{"formula": "Ge_2O≡Ge• dangling bond with added NH2, near the GeO2/Ge(001) interface", "case": "0.8 Å on the germanium side of interface no. 1", "xc": "HSE06 hybrid DFT", "remark": "one site in one model; shallow levels aren't counted; a lower structure may be missing; the passivant also bonds to other atoms; its depth differs with its charge", "stable charge across the gap of Ge [e]": 0.00}